Simulation summary

Within phonons alone in PBEsol, at 300 K, Ta$_{9}$IrSb$_{2}$ (#147) is found to have an electronic mean free path ℓ at room temperature of 1.1 nm. Within GW (G0W0 from r2SCAN), CsScP2Se6 (P312) (start: r²SCAN) is found to have a theoretical band gap of 3.76 eV. The (001) surface plane of platinum digermanide (PtGe$_{2}$) (#58) was studied in DFT (r2SCAN), where its surface energy equals 1.08 J/m^2. Mo2O3F (P21) was studied in DFT (r2SCAN), where its modulus of rigidity (G) equals 88 GPa and its modulus of elasticity equals 231 GPa.